Computed values

isolated GaN(110) slab of 10 cation planes built from the B1 (Fm-3m) phase, cell: 2×2, cell area: 50 Å², H₂O uptake: 5 per face per cell; one-shot HSE06 on r2SCAN+rVV10 orbitals and geometries (remark: not checked against measurements); energy relative to the bulk wurtzite (P63mc) phase and free H2O at 0 K 621.2 meV per cation; energy of the crystal that it was cut from relative to the bulk wurtzite (P63mc) phase 971.7 meV per cation
isolated AlN(100) slab of 8 cation planes built from the B1 (Fm-3m) phase, cell: 2×2, cell area: 32 Å², H₂O uptake: 3 per face per cell; r2SCAN on r2SCAN+rVV10 geometries (remark: not checked against measurements; it may have no barrier to the lower form; only metastable); energy relative to the bulk wurtzite (P63mc) phase and free H2O at 0 K 170.8 meV per cation